First-principles data

At the r2SCAN+U level, SrNi₂P₂O₈ [R3̄, no. 148] shows a net magnetic moment μ of 0.0 Bohr magnetons per atom. At the r2SCAN+U level, V₂TiO₄ [Pnma, no. 62] shows a net magnetic moment μ of 0.0 Bohr magnetons per atom.